DFT results

a mean-field microkinetic model on optB88-vdW//rev-vdW-DF2 (worse than guessing on published processes) gives thermal ALD of IrSi on Si-terminated IrSi(011) (b < a < c setting) using sequential Ir(CH₂CHCH₂)(CO)₃, SiHCl₃ and H₂ pulses (doses: 10 Pa for 2 s then 100 Pa for 10 s then 100 Pa for 10 s, with 5 s purges) (remark: this model missed its lab check; growth from the precursor alone may be false; the model has no sink for the precursor's carbon, so any that stays limits growth; self-limited growth, off the film's composition; not yet steady) a net Ir growth per cycle (200 °C) of 0.27 atoms/nm² and a net Si growth per cycle (200 °C) of 0.062 atoms/nm².
a mean-field microkinetic model on rev-vdW-DF2 (worse than guessing on published processes) predicts that (MeCp)Ir(COD)/O₃ thermal ALD of Ir on Ir(211) with an extra H₂ step at the end of every cycle (doses: 10 Pa for 2 s then 100 Pa for 10 s then 100 Pa for 10 s, with 5 s purges, cod: 1,5-cyclooctadiene) (remark: this model missed its lab check; every site acts as a step edge in the model; the precursor already loosens a ligand as it lands; the model has no sink for the precursor's carbon, so any that stays limits growth; no growth of Ir, with solid C favoured; that may be false, as this functional puts deposition too far uphill) has a net Ir growth per cycle (100 °C) of 0.00 atoms/nm².